Calculated properties

PBEsol predicts that rhombohedral GeSiSn$_2$ (R3m) (remark: without LO-TO splitting) has a highest-frequency Γ mode without LO–TO splitting of 331 cm⁻¹. PBE predicts that orthorhombic PdPtSi$_2$ (Pmn2$_1$) (remark: without LO-TO splitting) has a highest-frequency Γ mode without LO–TO splitting of 387 cm⁻¹. MACE-MPA-0 (machine-learned potential) predicts that orthorhombic BaGe$_2$Zr (Pmn2$_1$) (remark: without LO-TO splitting) has a highest-frequency Γ mode without LO–TO splitting of 179 cm⁻¹. PBEsol predicts that WMoN2 (Pmm2) (remark: without LO-TO splitting) has a highest-frequency Γ mode without LO–TO splitting of 586 cm⁻¹. MACE-MPA-0 (machine-learned potential) predicts that monoclinic Be$_3$MgO$_4$ (Cm) (remark: without LO-TO splitting) has a highest-frequency Γ mode without LO–TO splitting of 829 cm⁻¹. PET-OMAD-S (machine-learned potential) gives HfZrAu4 (C2/m) (remark: without LO-TO splitting) a highest-frequency Γ mode without LO–TO splitting of 183 cm⁻¹. PET-OMat-S+D3(BJ) (machine-learned potential) gives Hf3SSe5 (Cm) (remark: without LO-TO splitting) a highest-frequency Γ mode without LO–TO splitting of 291 cm⁻¹. PBE gives Ba4Sr (I4/m) (remark: without LO-TO splitting) a highest-frequency Γ mode without LO–TO splitting of 96 cm⁻¹. LDA predicts that rhombohedral GeSb$_2$SeTe$_3$ (R3m) (remark: without LO-TO splitting) has a highest-frequency Γ mode without LO–TO splitting of 179 cm⁻¹. PET-OMAD-S (machine-learned potential) gives trigonal AlInNSb (P3m1) (remark: without LO-TO splitting) a highest-frequency Γ mode without LO–TO splitting of 656 cm⁻¹. MACE-MPA-0 (machine-learned potential) gives orthorhombic PdPtSi$_2$Ti$_2$ (Pmn2$_1$) (remark: without LO-TO splitting) a highest-frequency Γ mode without LO–TO splitting of 374 cm⁻¹. PET-MAD-S 1.6 (machine-learned potential) gives tetragonal C$_4$NbTa$_3$ (P4/mmm) (remark: without LO-TO splitting) a highest-frequency Γ mode without LO–TO splitting of 585 cm⁻¹.